Task: estimate the r2SCAN+U result for IrTiMnO6 (space group P2_1/c, No. 14) (remark: the magnetic order is undecided).
Answer: largest atomic moment 2.84 μB, magnetisation 0.00 T, size of the spin polarisation at Fermi level 8 % and lead of parallel spins over the best other order -8 meV per magnetic atom